DFT results

| formula | case | theory | remark | log10 of the rate of passage through the TS in s⁻¹ per free site from the gas-phase reactant at 1 Torr and 25 °C | log10 of the rate of passage through the TS in s⁻¹ per free site from the gas-phase reactant at 1 Torr and 250 °C | log10 of the rate of passage through the TS in s⁻¹ per free site from the gas-phase reactant at 1 Torr and 600 °C | log10 of the forward rate constant (s⁻¹) at 25 °C, starting from the adsorbed reactant | log10 of the forward rate constant (s⁻¹) at 250 °C, starting from the adsorbed reactant | log10 of the forward rate constant (s⁻¹) at 600 °C, starting from the adsorbed reactant |
|---|---|---|---|---|---|---|---|---|---|
| α-cristobalite SiO2(101) with 4.9 single silanols per nm² | etch step (*NH)SiF2(CH3) + HF(g) → *NH2 + SiF3(CH3)(g) (HF breaking the last Si-N back bond), 1.63 nm² cell | transition-state theory on rev-vdW-DF2//r²SCAN+rVV10 | r2SCAN+rVV10 missed its lab check on barriers | 0.8 | 1.3 | 1.5 | 3.9 | 7.4 | 9.2 |